Simulation summary

| Crystal | Space group | Case | Functional | Result |
|---|---|---|---|---|
| BaErCuS3 | Cmcm | neutral Er vacancy, Er-rich | r²SCAN | formation enthalpy 8.25 eV |
| CuSbSe2 | Pnma, No. 62 | - | r²SCAN+rVV10 | energy cost of exfoliation per unit area (ΔE_exf) 45.1 meV Å⁻²; E_exfoliation 142 meV/atom; ionization potential (IP) of the isolated layer 4.29 eV; monolayer electron affinity χ 3.97 eV |